1. rhombohedral ordered Hg$_{0.5}$Zn$_{0.5}$Te [R3m, rhombohedral], (11$\bar{2}$0) facet, film 4.5 angstroms in thickness: PBE mean distance to the nearest neighbour 2.657 Å, distance between the film's outermost nuclei 2.958 Å, shortest distance between two atoms 2.599 Å
2. C49 HfSi$_2$ [Cmcm, orthorhombic], (001) facet, film 7.3 angstroms in thickness: PBE density of states within about 0.2 eV of the Fermi level 0.354 states/eV per atom
3. tetragonal LiMnAsO$_4$ [I$\bar{4}$, tetragonal], (100) facet, film 5.0 angstroms in thickness: PBE ionization energy 5.07 eV
4. 2H-WSSe [P6$_3$mc, hexagonal], ultrathin sheet, 3-layer: LDA (remark: doubtful) electron affinity 5.45 eV
5. trigonal HfTi$_2$N$_3$ [P$\bar{3}$m1, trigonal], (10$\bar{1}$0) facet, film 10.7 angstroms in thickness: PBE surface energy 2.45 J/m2
6. chalcopyrite ZnSiAs$_2$: PBE bulk modulus 67 GPa
7. rhombohedral ZnAl$_3$C$_3$ [R3m, rhombohedral], (11$\bar{2}$0) facet, film 5.1 angstroms in thickness: PET-OMAD-S (machine-learned potential) surface energy 1.78 J/m2
8. epsilon-Ti$_2$N, (001) facet, film 4.5 angstroms in thickness: rVV10 density of states within about 0.2 eV of the Fermi level 1.026 states/eV per atom
9. alpha-MoGe$_2$, (100) facet, film 9.5 angstroms in thickness: MACE-MPA-0 (machine-learned potential) surface energy 1.51 J/m2
10. trigonal H$_2$CdO$_2$ [P$\bar{3}$m1, trigonal], ultrathin sheet, layer number N = 1: r2SCAN+D3(BJ) mean electron mass 0.45 m_e
11. tetragonal HfO$_2$ [P4$_2$/nmc, tetragonal], (100) facet, film 10.8 angstroms in thickness: r²SCAN ionization energy 6.07 eV
12. LiHFePO5 [P-1], neutral O vacancy (site 1 of 5), 36-atom cell: PBE (remark: not the ground state; doubtful) net spin moment of the cell 20 μB
13. orthorhombic PtNiSi$_2$ [Pmc2$_1$, orthorhombic], (010) facet, film 5.9 angstroms in thickness: PBE surface energy 1.93 J/m2
14. hexagonal TaMoC$_2$ [P$\bar{6}$m2, hexagonal]: PBEsol elastic constant C13 165.1 GPa, elastic constant C33 825.1 GPa, elastic constant C44 174.3 GPa, Poisson's ratio (Hill average) 0.263, longitudinal speed of sound in a polycrystal 7.118 km/s, transverse speed of sound in a polycrystal 4.038 km/s
15. Ni4AgCuSn2 [R-3m], neutral Cu vacancy, 32-atom cell, from the pure elements: PBE (remark: doubtful: it includes the strain energy of another functional's geometry) defect formation energy 1.04 eV
16. Si2N2O [Cmc21], (110) surface, 14.2 Å film: PET-OMat-S (machine-learned potential) surface energy 1.87 J/m2